Task: estimate the GGA-PBEsol result for TaNb$_{7}$O$_{12}$ (space group R3).
Answer: Nb$_{2}$O$_{3}$–Ta$_{2}$O$_{3}$ mixing energy (R$\bar{3}$ endmembers as reference) -17.74 meV per atom